Simulation summary

r2SCAN meta-GGA predicts that a W$_{\mathrm{Mo}}$ center in rhombohedral Mo$_{2}$CrMn$_{3}$ (R$\bar{3}$m) (1 out of 8) (remark: doubtful) has an average DOS within approximately ±0.4 eV of the Fermi level of 0.905 states/eV per atom, a spin polarization P close to the Fermi level of -7.05 %, a total magnetization of the cell of 20.65 μ_B and a highest spin magnetic moment among all atomic sites of 2.439 μ_B.
r2SCAN meta-GGA predicts that the (010) surface plane of orthorhombic Mg$_{8}$Ag$_{2}$In (Imm2) (14.2 Å thick film) has a theoretical band gap of 0.00 eV.
PET-OMat-S (machine-learned potential) predicts that the (11$\bar{2}$0) surface plane of trigonal Pb$_{2}$SnSTe$_{2}$ (P3m1) (6.6 Å thick film) has a surface energy γ of 0.34 J/m2.
HSE06 hybrid DFT predicts that the (11$\bar{2}$0) surface plane of trigonal YScSb$_{2}$ (P$\bar{3}$m1) (12.6 Å thick film) (remark: doubtful: it includes the strain energy of another functional's geometry) has a surface energy γ of 1.02 J/m2.
DFT (PBEsol) gives hexagonal CaAuAs (P$\bar{6}$m2) a lowest zone-center optical phonon frequency (negative if imaginary) of 17.77 cm^-1.
SevenNet-0 (machine-learned potential) gives monoclinic Sc$_{6}$IrRh$_{3}$Cu$_{2}$ (Cm) a shear modulus (VRH average) of 20.31 GPa, a Young's modulus (Voigt–Reuss–Hill average) of 57.79 GPa, a highest Γ-point phonon frequency of the simulation cell of 200.8 cm^-1, an enthalpy of mixing ΔH$_{mix}$ from the Cmmm end members Sc$_{3}$Ir$_{2}$Cu and Sc$_{3}$Rh$_{2}$Cu of -5.518 meV/atom, a VRH Poisson's ratio of 0.423 and a longitudinal wave speed c$_{L}$ in a polycrystal of 4.581 km/s.
DFT (PBEsol) predicts that the (100) surface plane of tetragonal RhCo$_{8}$ (I4/mmm) (7.5 Å thick film) has a magnetic moment of 1.62 Bohr magnetons per atom.
r2SCAN meta-GGA predicts that a neutral V$_{\mathrm{Cd}}$ center (site 3 of 3) in monoclinic Cd$_{3}$Ga$_{2}$GeO$_{8}$ (Cm) (28-atom supercell, referenced to the pure elements) has a formation energy E$_{f}$ of 5.57 eV.
r2SCAN meta-GGA predicts that Cs2PdTeO6 (P-3m1) has a volume of 19.2 Å³/atom.
PET-MAD-S 1.6 (machine-learned potential) predicts that tetragonal Mg$_{2}$Zr$_{2}$Ti (I4/mmm) (remark: without LO-TO splitting) has a highest-frequency Γ mode without LO–TO splitting of 238 cm^-1.
DFT (PBEsol) gives a Sn$_{\mathrm{As}}$ center in monoclinic NaScAs$_{2}$O$_{7}$ (C2) (with 16.7% tin) a total magnetization of the cell of 1 μ_B and a highest spin magnetic moment among all atomic sites of 0.240 μ_B.
r2SCAN meta-GGA predicts that a neutral V$_{\mathrm{O}}$ center (5-fold site) in cubic LiBa$_{4}$Ta$_{3}$O$_{12}$ (Im$\bar{3}$m) (40-atom supercell) (remark: doubtful: the moment doesn't fit the electron count, so bands are partly filled on this k-mesh) has a total magnetization of the cell of 1.551 μ_B and a highest spin magnetic moment among all atomic sites of 0.144 μ_B.
r2SCAN+rVV10 predicts that the (001) surface plane of orthorhombic Hf$_{6}$MnZn$_{5}$ (Immm) (20.5 Å thick film) has a work function of 4.52 eV.
r2SCAN+rVV10 predicts that a neutral Tc vacancy in TcBr3 (Pmmn) (32-atom cell) has an avg. 1NN radial relaxation around the defect (+ outward, − inward) of 0.057 angstrom and a largest displacement of a host atom of 0.183 angstrom.
HISS predicts that orthorhombic ordered Zr$_{0.5}$Ti$_{0.5}$PtSi (Pmc2$_{1}$) (remark: doubtful: the average over energy may be far from the value at the Fermi level itself, and can even change the other way) has an average DOS within approximately ±0.4 eV of the Fermi level of 0.150 states/eV per atom.
r2SCAN meta-GGA gives the (101) surface of K2SCl4Br2 (I4/m) (5.7 Å film) an EA of 4.35 eV.
mBEEF gives a neutral H interstitial in Hf9TiIn2 (P4/mmm) (24-atom cell, from the pure elements) (remark: doubtful: it includes the strain energy of another functional's geometry) a formation energy E$_{f}$ of -0.56 eV.
EV93 gives a Cr$_{\mathrm{Mn}}$ center in tetragonal Sr$_{2}$MnS$_{2}$F$_{2}$ (P$\bar{4}$m2) (1 out of 4) a total magnetization of the cell of 1 μ_B and a highest spin magnetic moment among all atomic sites of 4.143 μ_B.
PBEsol+DMFT gives hexagonal NbInS$_{2}$ (P$\bar{6}$m2) a theoretical band gap of 0.00 eV.
DFT (PBEsol) gives a S$_{\mathrm{O}}$ center (site 1 of 2) in rhombohedral Sr$_{3}$IrO$_{6}$ (R$\bar{3}$) (1 out of 24) (remark: not the ground state) a total magnetization of the cell of 12 μ_B and a highest spin magnetic moment among all atomic sites of 1.302 μ_B.
HSE06 hybrid DFT predicts that a neutral O interstitial in ScInAl6N8 (P3m1) (48-atom cell) has a theoretical largest gap near E$_{F}$ of 2.721 eV and a theoretical electronic gap between occupied and empty levels of 2.721 eV.
rMS-RPBEl predicts that an atomically thin sheet of tetragonal Ni$_{5}$AsTe$_{2}$ (I4/mmm) (thickness of 3 layers) has an average DOS within approximately ±0.2 eV of the Fermi level of 0.703 states/eV per atom.
r2SCAN meta-GGA gives an Ag$_{\mathrm{Zn}}$ center in trigonal Mg$_{2}$ZnO$_{3}$ (P$\bar{3}$m1) (1 out of 4) a substitution energy of 3.93 eV.
SOGGA gives the (100) surface plane of tetragonal Fr$_{2}$TaOCl$_{5}$ (I4mm) (14.2 Å thick film) a theoretical lowest direct bandgap of 2.727 eV.
r2SCAN meta-GGA gives the (311) surface plane of cubic copper germanide (Pm$\bar{3}$m) (6.6 Å thick film) a ⟨d$_{NN}$⟩ of 2.442 angstrom, an extent of the slab's atomic coordinates along the surface normal of 5.258 angstrom and a smallest interatomic separation of 2.400 angstrom.
rVV10 predicts that a neutral Rb$_{\mathrm{i}}$ center in monoclinic RbTaSBr$_{4}$ (C2) (28-atom supercell) has a total magnetization of the cell of 1 μ_B and a highest spin magnetic moment among all atomic sites of 0.216 μ_B.
HSE06 hybrid DFT predicts that Mg3Y3PtSi2 (P-62m) has a theoretical band gap of 0.00 eV.
r2SCAN+rVV10 gives tetragonal ordered Hf$_{0.25}$Zr$_{0.75}$As$_{0.125}$P$_{0.875}$ (P4/mmm) (well-separated dopants) an average DOS within approximately ±0.4 eV of the Fermi level of 0.426 states/eV per atom and a pair interaction energy (negative = attractive) of 0.066 eV.
PET-OMat-S (machine-learned potential) predicts that the (100) surface plane of tetragonal TaZn$_{8}$ (I4/mmm) (8.2 Å thick film) has a surface energy γ of 0.78 J/m2.
r2SCAN meta-GGA predicts that monoclinic Tl$_{3}$CdSb (P2$_{1}$/m) has an E$_{f}$ of 0.07 eV/atom.
r2SCAN+rVV10 gives a Ta$_{\mathrm{Pt}}$ center in 1T-platinum diselenide (P$\bar{3}$m1) (1 out of 18) a substitution energy of -0.36 eV.
DFT-LDA gives Mg2ZnHgTe4 (Pm) (remark: doubtful: it includes the strain energy of another functional's geometry) an E$_{f}$ of -0.52 eV/atom.